## Mn-Rh compound MnRh7 (Fm-3m, No. 225)
r²SCAN results
formation energy: -0.13 eV per atom

## InSb3Se2Te4 (Imm2, No. 44)
PET-OMat-S (machine-learned potential) results
formation energy: -0.06 eV per atom

## Hf-Fe-Co compound Hf3FeCo2 (P4/mmm, No. 123)
PET-OMat-S (machine-learned potential) results
formation energy: -0.38 eV per atom

## Ni-In-Sn compound NiInSn (F-43m, No. 216)
LAK results
formation energy: -0.10 eV per atom

## Mn-Pd-Al compound MnPd2Al4 (R-3m, No. 166), spins ferromagnetic
DFT-LDA results
remark: doubtful: it includes the strain energy of another functional's geometry
formation energy: -0.61 eV per atom

## Cs3Au2Cl3IBr (I-4m2)
PET-MAD-S 1.6 (machine-learned potential) results
formation energy: -1.31 eV per atom

## LaCu2BiO2Te2 (Cmm2)
rSCAN results
remark: doubtful: it includes the strain energy of another functional's geometry
formation energy: -1.34 eV per atom

## ordered Pb2MgSe2.5Te0.5 (P-3m1, No. 164)
PET-OMat-S (machine-learned potential) results
formation energy: -0.70 eV per atom

## AlSeCl (Pmmn, No. 59)
RPA@r²SCAN results
formation energy: -1.34 eV per atom

## H4GeNCl3 (R3, No. 146)
rev-vdW-DF2 results
remark: doubtful: it relaxed to a cell whose proportions differ from the given one's by over 8%
formation energy: -0.75 eV per atom

## Fe3Co4Ni3 (P3m1)
MACE-MPA-0 (machine-learned potential) results
formation energy: 0.05 eV per atom

## ZnCN2 (P63/mmc, No. 194)
r²SCAN results
formation energy: -0.11 eV per atom

## 1T-PdS2
RPA@r²SCAN results
formation energy: -0.28 eV per atom
measured: PdS2 (Pbca): formation enthalpy = -78.211 kJ/mol (298 K)

## Tl3SbF6 (R3)
r²SCAN results
formation energy: -2.17 eV per atom

## Mo-Cr compound Mo3Cr2 (P4/mmm, No. 123)
BEEF-vdW results
remark: doubtful: it includes the strain energy of another functional's geometry
formation energy: 0.09 eV per atom

## NbMoSi2C4 (P3m1, No. 156), P3m1 order with 30% unlike pairs
PET-OMat-S (machine-learned potential) results
formation energy: 0.17 eV per atom